Simulation summary

rev-vdW-DF2 predicts that a Se atom occupying a Br lattice site in Br2 Pd1 (P4_2/mnm, tetragonal) (25% Se) has a density of states within about 0.4 eV of the Fermi level of 0.621 states/eV per atom.
DFT (r2SCAN) gives Au1 Pt3 (P4/mmm, tetragonal) a density of states within about 0.4 eV of the Fermi level of 1.179 states/eV per atom.
optB88-vdW gives a Cl atom occupying a Se lattice site (site 2 of 4) in Hf2 Se8 Ta1 Ti1 (P2/m, monoclinic) (1 in 16) (remark: doubtful: a reported test of magnetic order or of stability may not show what is said of it) a density of states within about 0.4 eV of the Fermi level of 0.335 states/eV per atom.
rMS-RPBEl predicts that W substituting for Cr in CrGa4 (R-3m) (1 in 5) has a density of states within about 0.4 eV of the Fermi level of 0.224 states/eV per atom.